First-principles data

2H-CuYO2 [P6_3/mmc, No. 194] by DD-r2SCANH with spin-orbit coupling → computed E_gap 4.6 eV; vs expt.: CuYO2 (phase not stated): optical gap = 3.5 eV